First-principles data

* Pt6Ni5P(010) surface (Immm, orthorhombic), film 10.4 angstroms in thickness: DFT (r2SCAN) surface energy per unit area 2.1 J/m2
* Sc2RuSn(110) surface (P4/mmm, tetragonal), film 9.1 angstroms in thickness: DFT-LDA (remark: doubtful: it includes the strain energy of another functional's geometry) surface energy per unit area 1.6 J/m2
* Ti2PdSi2(100) surface (P4/mbm, tetragonal), film 9.3 angstroms in thickness: DFT (PBEsol) surface energy per unit area 2.3 J/m2
* In3GaAsSb3(11-20) surface (R3m, rhombohedral), film 11.2 angstroms in thickness: DFT (r2SCAN) surface energy per unit area 0.5 J/m2
* CaNiIn2 (Cmcm), (001) surface, 11.3 Å film: DFT (r2SCAN) surface energy per unit area 1.2 J/m2
* CoAl3 (P42/mnm), (100) surface, 9.3 Å film: DFT (r2SCAN) surface energy per unit area 2.1 J/m2
* Fe3Co4Ge2(0001) surface (P-3m1, trigonal), film 22.1 angstroms in thickness: DFT (PBEsol) surface energy per unit area 2.5 J/m2
* Cd3STe2(11-20) surface (P3m1, trigonal), film 8.9 angstroms in thickness: DFT (r2SCAN) surface energy per unit area 0.2 J/m2
* La6PSb5(010) surface (C2/m, monoclinic), film 6.8 angstroms in thickness: DFT-LDA (remark: doubtful: it includes the strain energy of another functional's geometry) surface energy per unit area 1.1 J/m2
* Zr4FeCu3(110) surface (P4/mmm, tetragonal), film 11.3 angstroms in thickness: PET-OMat-S (machine-learned potential) surface energy per unit area 1.5 J/m2
* CoPt2Ni2Si4(11-20) surface (P3m1, trigonal), film 7.8 angstroms in thickness: DFT-LDA (remark: doubtful: it includes the strain energy of another functional's geometry) surface energy per unit area 1.9 J/m2
* Hf3WC4(010) surface (C2/m, monoclinic), film 6.4 angstroms in thickness: DFT (r2SCAN) surface energy per unit area 3.3 J/m2
* Sc5GaN6(010) surface (C2/m, monoclinic), film 4.7 angstroms in thickness: MACE-MPA-0 (machine-learned potential) surface energy per unit area 2.7 J/m2
* ordered AlP0.4Sb0.6(100) surface (I-4m2, tetragonal), film 6.2 angstroms in thickness: DFT-LDA (remark: doubtful: it includes the strain energy of another functional's geometry) surface energy per unit area 0.8 J/m2
* Cs2TcBr6(110) surface (Fm-3m, cubic), film 14.8 angstroms in thickness: MACE-MPA-0 (machine-learned potential) surface energy per unit area 0.1 J/m2
* Au2Ni3Sn2 (R-3m), (0001) surface, 13.5 Å film: HSE12s (remark: doubtful: it includes the strain energy of another functional's geometry) surface energy per unit area 1.1 J/m2
* TaRuAu(110) surface (I4mm, tetragonal), film 9.3 angstroms in thickness: DFT (PBEsol) surface energy per unit area 2.1 J/m2
* Y2PdAs2(11-20) surface (P63mc, hexagonal), film 8.5 angstroms in thickness: rMS-RPBEl (remark: doubtful: it includes the strain energy of another functional's geometry) surface energy per unit area 1.1 J/m2
* YTaIr2Sb2(010) surface (Pmn21, orthorhombic), film 9.0 angstroms in thickness: hybrid DFT (HSE06) (remark: doubtful: it includes the strain energy of another functional's geometry) surface energy per unit area 1.4 J/m2
* SrMg2Ir2(100) surface (I4/mmm, tetragonal), film 8.7 angstroms in thickness: DFT (r2SCAN) surface energy per unit area 1.3 J/m2
* W6Fe7 (R-3m), (10-11) surface, 8.0 Å film: DFT (r2SCAN) (remark: doubtful) surface energy per unit area 3.2 J/m2
* HfZr2TiN4(11-20) surface (P3m1, trigonal), film 4.6 angstroms in thickness: hybrid DFT (HSE06) (remark: doubtful: it includes the strain energy of another functional's geometry) surface energy per unit area 2.5 J/m2
* Sc3Rh2In3(10-10) surface (P-62m, hexagonal), film 6.4 angstroms in thickness: r2SCAN+SOC surface energy per unit area 1.6 J/m2
* AgCu4Al3(11-20) surface (P3m1, trigonal), film 6.8 angstroms in thickness: SevenNet-0 (machine-learned potential) surface energy per unit area 0.9 J/m2
* InBSb2(11-20) surface (P3m1, trigonal), film 4.0 angstroms in thickness: MACE-MPA-0 (machine-learned potential) surface energy per unit area 0.2 J/m2
* NiCuAl2 (P4/mmm), (110) surface, 8.2 Å film: hybrid DFT (HSE06) (remark: doubtful: it includes the strain energy of another functional's geometry) surface energy per unit area 1.4 J/m2
* Tl2MnSnCl6 (R-3), (10-10) surface, 8.6 Å film: DFT (r2SCAN) (remark: not the ground state; doubtful: it includes the strain energy of another functional's geometry) surface energy per unit area 0.1 J/m2
* LiIO3 (P63), (10-10) surface, 4.7 Å film: SCAN (remark: doubtful: it includes the strain energy of another functional's geometry) surface energy per unit area 0.3 J/m2
* Ti2CoIn (C2/m), (100) surface, 12.3 Å film: PET-OMat-S (machine-learned potential) surface energy per unit area 1.5 J/m2
* NaO3(010) surface (Imm2, orthorhombic), film 16.2 angstroms in thickness: DFT (r2SCAN) surface energy per unit area 0.6 J/m2
* Pd(111) surface, film 8.9 angstroms in thickness: optB88-vdW surface energy per unit area 1.7 J/m2; vs observed: Pd (fcc, Fm-3m): mean surface energy 2.1 J/m²
* Na3CrO4 (I-42m), (100) surface, 5.0 Å film: hybrid DFT (HSE06) (remark: doubtful: it includes the strain energy of another functional's geometry) surface energy per unit area 0.6 J/m2